According to RPBE, In_6 cluster on the clean TiN(100) surface (lowest total energy among the structures sampled, no cluster-surface reaction) (remark: the same calculation in r2SCAN+rVV10 missed its lab check; a larger cell may hold a lower, longer shape) has a binding energy per atom against isolated adatoms (positive if bound) of 0.52 eV, an energy to detach one atom as an isolated adatom of 0.44 eV, a binding energy per atom against free atoms (positive if bound) of 1.64 eV, an energy to split into adsorbed clusters of 4 and 2 atoms of 0.13 eV and an energy to split into adsorbed clusters of 3 and 3 atoms of 0.49 eV.